Simulation summary

Crystal, Symmetry, Theory, Remark, Result, experiment
monoclinic Br24Li6Sn8Tl, "C2, #5", HSEsol, -, calculated least direct gap 1.78 eV; calculated band gap with spin-orbit coupling 1.75 eV; density 4.24 g/cm³; energy above competing phases 56 meV/atom, -
monoclinic Ca2O10PbSi2Sn, "P21, #4", HSE06, -, calculated least direct gap 3.19 eV, -
orthorhombic KSSe3Zr2, "Cmcm, #63", r2SCAN+rVV10, -, calculated band gap 0.00 eV, -
Mn4NiSb2, I4/mcm, r2SCAN, -, energy of formation -0.20 eV/atom, -
trigonal AlAu2O2, "P-3m1, #164", r2SCAN, -, volume 12.1 Å³/atom, -
rhombohedral Ge2KTe2Y2, "R-3m, #166", r2SCAN+rVV10, -, calculated band gap 0.00 eV, -
(101)-oriented monoclinic Hg2Te3Zn surface, "Cc, #9", r2SCAN+rVV10, -, surface energy 0.31 J/m2, -
triclinic V3O5 (trivanadium pentoxide), "P-1, #2", r2SCAN+U, -, density 4.69 g/cm³; energy above competing phases -10 meV/atom, "V3O5 (Magnéli phase, P2/c): density = 4.76 g/cm³"
rhombohedral CaN7Nd6, "R-3, #148", r2SCAN, -, volume 16.9 Å³/atom, -
rhombohedral Ge2Os5Ti3, "R-3m, #166", r2SCAN, -, shear modulus 140 GPa; Young's modulus 360 GPa, -
beta-tellurium(VI) oxide, -, r2SCAN, -, bulk modulus 112 GPa, -
Ti5W2O16, C2/m, r2SCAN+rVV10, -, net moment 0.00 μB/atom, -
trigonal In2O6W, "P321, #150", HSE06, -, calculated least direct gap 4.23 eV, -
TlErZnS3, Cmcm, r2SCAN, 4f levels left out, calculated band gap 2.72 eV, -
Cu8Ni4Fe3AlS16, P-4, HSE06, -, calculated band gap 0.00 eV, -
PdPbSi, P213, r2SCAN, -, volume 21.5 Å³/atom, -